According to DFT (r2SCAN), YSc3Al4 (Pmma) has a volume-normalized absorption cross section of a small nanosphere in water (400–700 nm) of 14 μm²/μm³ and a volume-normalized absorption cross section of a small nanosphere in water (700–1350 nm) of 4.7 μm²/μm³.
According to r2SCAN+U, trigonal strontium iron scandium oxide (Sr3Fe2ScO9) (P-3m1, No. 164) has a volume-normalized absorption cross section of a small nanosphere in water (400–700 nm) of 13 μm²/μm³ and a volume-normalized absorption cross section of a small nanosphere in water (700–1350 nm) of 12 μm²/μm³.
According to DFT (r2SCAN), tetragonal neodymium cobalt germanide (NdCoGe) (P4/nmm, No. 129) has a volume-normalized absorption cross section of a small nanosphere in water (400–700 nm) of 15 μm²/μm³ and a volume-normalized absorption cross section of a small nanosphere in water (700–1350 nm) of 6.2 μm²/μm³.
At the DFT (r2SCAN) level, Ta3B2 (P4/mbm) shows a volume-normalized absorption cross section of a small nanosphere in water (400–700 nm) of 12 μm²/μm³ and a volume-normalized absorption cross section of a small nanosphere in water (700–1350 nm) of 5.0 μm²/μm³.
At the DFT (r2SCAN) level, tetragonal ScZr2Sn intermetallic (P4/mmm, No. 123) shows a volume-normalized absorption cross section of a small nanosphere in water (400–700 nm) of 19 μm²/μm³ and a volume-normalized absorption cross section of a small nanosphere in water (700–1350 nm) of 5.1 μm²/μm³.
At the r2SCAN+rVV10 level, LaMo6Te8 (R-3) shows a volume-normalized absorption cross section of a small nanosphere in water (400–700 nm) of 6.8 μm²/μm³ and a volume-normalized absorption cross section of a small nanosphere in water (700–1350 nm) of 2.1 μm²/μm³.
At the DFT (r2SCAN) level, monoclinic Pd2GaAl8 intermetallic (C2/m, No. 12) shows a volume-normalized absorption cross section of a small nanosphere in water (400–700 nm) of 7.2 μm²/μm³ and a volume-normalized absorption cross section of a small nanosphere in water (700–1350 nm) of 2.6 μm²/μm³.
At the DFT (r2SCAN) level, orthorhombic La3Rh3Zn intermetallic (Cmcm, No. 63) shows a volume-normalized absorption cross section of a small nanosphere in water (400–700 nm) of 14 μm²/μm³ and a volume-normalized absorption cross section of a small nanosphere in water (700–1350 nm) of 5.3 μm²/μm³.
At the DFT (r2SCAN) level, cubic HfIrPdGa intermetallic (F-43m, No. 216) shows a volume-normalized absorption cross section of a small nanosphere in water (400–700 nm) of 14 μm²/μm³ and a volume-normalized absorption cross section of a small nanosphere in water (700–1350 nm) of 9.5 μm²/μm³.
At the DFT (r2SCAN) level, Ca3Pd2Ga9 (Immm) shows a volume-normalized absorption cross section of a small nanosphere in water (400–700 nm) of 13 μm²/μm³ and a volume-normalized absorption cross section of a small nanosphere in water (700–1350 nm) of 3.9 μm²/μm³.
According to DFT (r2SCAN), Mg2RuZn3 (R-3m) has a volume-normalized absorption cross section of a small nanosphere in water (400–700 nm) of 12 μm²/μm³ and a volume-normalized absorption cross section of a small nanosphere in water (700–1350 nm) of 6.1 μm²/μm³.
According to r2SCAN+rVV10, rhombohedral CaCu intermetallic (R-3m, No. 166) has a volume-normalized absorption cross section of a small nanosphere in water (400–700 nm) of 47 μm²/μm³ and a volume-normalized absorption cross section of a small nanosphere in water (700–1350 nm) of 5.6 μm²/μm³.
According to DFT (r2SCAN), tetragonal Sr2MgIr4Sn3 intermetallic (P-4m2, No. 115) has a volume-normalized absorption cross section of a small nanosphere in water (400–700 nm) of 20 μm²/μm³ and a volume-normalized absorption cross section of a small nanosphere in water (700–1350 nm) of 5.5 μm²/μm³.
At the DFT (r2SCAN) level, MgRu5Ga6 (Immm) shows a volume-normalized absorption cross section of a small nanosphere in water (400–700 nm) of 15 μm²/μm³ and a volume-normalized absorption cross section of a small nanosphere in water (700–1350 nm) of 4.7 μm²/μm³.
According to DFT (r2SCAN), monoclinic La2PtCuAu intermetallic (P21/m, No. 11) has a volume-normalized absorption cross section of a small nanosphere in water (400–700 nm) of 20 μm²/μm³ and a volume-normalized absorption cross section of a small nanosphere in water (700–1350 nm) of 6.3 μm²/μm³.
At the DFT (r2SCAN) level, Ca2Pt2Sn (C2/c) shows a volume-normalized absorption cross section of a small nanosphere in water (400–700 nm) of 21 μm²/μm³ and a volume-normalized absorption cross section of a small nanosphere in water (700–1350 nm) of 5.6 μm²/μm³.
According to DFT (r2SCAN), orthorhombic YPtIn2 intermetallic (Cmcm, No. 63) has a volume-normalized absorption cross section of a small nanosphere in water (400–700 nm) of 16 μm²/μm³ and a volume-normalized absorption cross section of a small nanosphere in water (700–1350 nm) of 5.2 μm²/μm³.
At the r2SCAN+rVV10 level, monoclinic C12H2AgCl2N4 (P2/c, No. 13) shows a volume-normalized absorption cross section of a small nanosphere in water (400–700 nm) of 3.5 μm²/μm³ and a volume-normalized absorption cross section of a small nanosphere in water (700–1350 nm) of 8.5 μm²/μm³.
At the DFT (r2SCAN) level, NaEuPt2P2 (P63/mmc) shows a volume-normalized absorption cross section of a small nanosphere in water (400–700 nm) of 28 μm²/μm³ and a volume-normalized absorption cross section of a small nanosphere in water (700–1350 nm) of 8.3 μm²/μm³.
According to DFT (r2SCAN), monoclinic Sr3Mg2Ga4 intermetallic (C2/m, No. 12) has a volume-normalized absorption cross section of a small nanosphere in water (400–700 nm) of 19 μm²/μm³ and a volume-normalized absorption cross section of a small nanosphere in water (700–1350 nm) of 6.7 μm²/μm³.
At the DFT (r2SCAN) level, tetragonal Mg4HfPd15 intermetallic (P4/mmm, No. 123) shows a volume-normalized absorption cross section of a small nanosphere in water (400–700 nm) of 15 μm²/μm³ and a volume-normalized absorption cross section of a small nanosphere in water (700–1350 nm) of 6.8 μm²/μm³.
According to DFT (r2SCAN), rhombohedral Zn4Ga intermetallic (R-3m, No. 166) has a volume-normalized absorption cross section of a small nanosphere in water (400–700 nm) of 5.5 μm²/μm³ and a volume-normalized absorption cross section of a small nanosphere in water (700–1350 nm) of 1.0 μm²/μm³.
According to DFT (r2SCAN), tetragonal AgAu4Zn4 intermetallic (I4/m, No. 87) has a volume-normalized absorption cross section of a small nanosphere in water (400–700 nm) of 17 μm²/μm³ and a volume-normalized absorption cross section of a small nanosphere in water (700–1350 nm) of 1.7 μm²/μm³.
According to r2SCAN+rVV10, La8CSe4S3 (R-3m) has a volume-normalized absorption cross section of a small nanosphere in water (400–700 nm) of 20 μm²/μm³ and a volume-normalized absorption cross section of a small nanosphere in water (700–1350 nm) of 22 μm²/μm³.
According to DFT (r2SCAN), CaPt2Ga2 (P4/nmm) has a volume-normalized absorption cross section of a small nanosphere in water (400–700 nm) of 26 μm²/μm³ and a volume-normalized absorption cross section of a small nanosphere in water (700–1350 nm) of 4.3 μm²/μm³.
At the DFT (r2SCAN) level, orthorhombic CaPtCd2 intermetallic (Pnma, No. 62) shows a volume-normalized absorption cross section of a small nanosphere in water (400–700 nm) of 25 μm²/μm³ and a volume-normalized absorption cross section of a small nanosphere in water (700–1350 nm) of 4.9 μm²/μm³.
According to DFT (r2SCAN), cubic Pr5Ru3Al2 intermetallic (I213, No. 199) has a volume-normalized absorption cross section of a small nanosphere in water (400–700 nm) of 11 μm²/μm³ and a volume-normalized absorption cross section of a small nanosphere in water (700–1350 nm) of 3.9 μm²/μm³.
At the DFT (r2SCAN) level, monoclinic LaAs2P (Pm, No. 6) shows a volume-normalized absorption cross section of a small nanosphere in water (400–700 nm) of 8.4 μm²/μm³ and a volume-normalized absorption cross section of a small nanosphere in water (700–1350 nm) of 3.4 μm²/μm³.
At the DFT (r2SCAN) level, hexagonal V2Ru3Ir3 intermetallic (P-6m2, No. 187) shows a volume-normalized absorption cross section of a small nanosphere in water (400–700 nm) of 5.3 μm²/μm³ and a volume-normalized absorption cross section of a small nanosphere in water (700–1350 nm) of 2.7 μm²/μm³.
At the DFT (r2SCAN) level, cubic Sc7In intermetallic (Fm-3m, No. 225) shows a volume-normalized absorption cross section of a small nanosphere in water (400–700 nm) of 25 μm²/μm³ and a volume-normalized absorption cross section of a small nanosphere in water (700–1350 nm) of 5.5 μm²/μm³.
According to DFT (r2SCAN), tetragonal lanthanum zinc silicide (La4Zn3Si) (P4/mmm, No. 123) has a volume-normalized absorption cross section of a small nanosphere in water (400–700 nm) of 18 μm²/μm³ and a volume-normalized absorption cross section of a small nanosphere in water (700–1350 nm) of 5.1 μm²/μm³.
According to r2SCAN+rVV10, Y5Pd2Te2 (Cmce) has a volume-normalized absorption cross section of a small nanosphere in water (400–700 nm) of 19 μm²/μm³ and a volume-normalized absorption cross section of a small nanosphere in water (700–1350 nm) of 8.0 μm²/μm³.